formula; symmetry; case; theory; remark; substitution energy E_sub [eV]
B2 FeCo; -; Pb substitutional on Fe (Pb_Fe), 1 out of 16; BLYP; doubtful: it includes the strain energy of another functional's geometry; 2.37
VTiZr₂C₄; R3m; W substitutional on vanadium (W_V), 1 out of 4; GGA-PBEsol; -; 0.30
VNbF₆; Fm3̄m; Mo substitutional on Nb (Mo_Nb), 1 out of 4; LDA; "not the ground state; doubtful"; 2.20
SrCa5S6; C2/m; Se substituting for S (site 1 of 2), 1 in 18; HSE; -; 0.30
SiO₂; P6₃22; Se substitutional on Si (Se_Si), 1 out of 12; GGA-PBEsol; -; 8.41
In₉LaCa₂; P4/mmm; Sr substitutional on Ca (Sr_Ca), 1 out of 4; WC; doubtful: it includes the strain energy of another functional's geometry; 0.04
MgCa₂BaSi₂O₈; P3̄; Ga substitutional on Si (Ga_Si), 1 out of 6; HSE; doubtful: it includes the strain energy of another functional's geometry; 6.65
CuPtF6; R-3; Rh substituting for Pt, 1 in 4; r2SCAN+D3(BJ)-ATM; doubtful: it includes the strain energy of another functional's geometry; -1.54
Sc3InC; R-3m; P substituting for C, 1 in 7; SevenNet-l3i5 (machine-learned potential); -; -0.64
ordered Zr₀.₈Ti₀.₂C; C2/m; Hf substitutional on Zr (Hf_Zr) (site 1 of 2), 1 out of 12; r2SCAN+SOC; doubtful: it includes the strain energy of another functional's geometry; -0.15
3R-MoS₂; R3m; Sb substitutional on S (Sb_S) (site 2 of 2), 1 out of 32; MACE-MPA-0+D3(BJ) (machine-learned potential); -; 1.94
FeKFr₂F₆; Fm3̄m; Ag substitutional on K (Ag_K), 1 out of 4; MS1; doubtful: it includes the strain energy of another functional's geometry; 4.15